Computed values

crystal; symmetry; case; functional; remark; result
Pd2CuAl; P-6m2; at 4 GPa; r2SCAN; -; DOS near EF (about ±0.2 eV) 0.475 states/eV per atom
NbWSe4; -; sheet; PBEsol; -; DOS near EF (about ±0.2 eV) 0.592 states/eV per atom
C1 Cr1 N1 Ta1; Pmm2; -; LDA; -; "DOS near EF (about ±0.2 eV) 0.209 states/eV per atom; Fermi velocity averaged over the Fermi surface 3.069 10⁵ m/s"
Al3 Ru2; I4/mmm; -; RPBE; doubtful; DOS near EF (about ±0.2 eV) 0.280 states/eV per atom
C3 Hf2 Zr1; P-3m1; -; WC; -; DOS near EF (about ±0.2 eV) 0.144 states/eV per atom
Mo1 Nb1 S4; -; freestanding sheet; PBE; -; DOS near EF (about ±0.2 eV) 0.487 states/eV per atom
Ba1 Se3 V1; P63/mmc; moments aligned ferromagnetically; optB88-vdW; -; "DOS near EF (about ±0.2 eV) 0.825 states/eV per atom; electron spin polarization in an energy window around EF 69.18 %; max. atomic spin moment ms 1.024 μ_B"
Co1 Hf1 Ni1 Ru1; F-43m; -; r2SCAN; -; "DOS near EF (about ±0.2 eV) 0.411 states/eV per atom; Fermi velocity averaged over the Fermi surface 2.648 10⁵ m/s; electron spin polarization in an energy window around EF -53.29 %; max. atomic spin moment ms 2.075 μ_B"
C1 Nb2; P-3m1; -0.5% biaxial strain parallel to (0001); WC; -; DOS near EF (about ±0.2 eV) 0.465 states/eV per atom
B3 N4 Sc1; P-6m2; -; rev-vdW-DF2; -; DOS near EF (about ±0.2 eV) 0.148 states/eV per atom
Ge1 V1 W1; I4mm; -; PBE; -; "DOS near EF (about ±0.2 eV) 0.953 states/eV per atom; Fermi velocity averaged over the Fermi surface 3.295 10⁵ m/s"
Ge2 Sb1 Te5 V1; P3m1; (0001)-plane biaxial strain: +1.6%, cell clamped out of plane; LDA; -; "DOS near EF (about ±0.2 eV) 0.453 states/eV per atom; electron spin polarization in an energy window around EF 91.69 %; max. atomic spin moment ms 1.986 μ_B"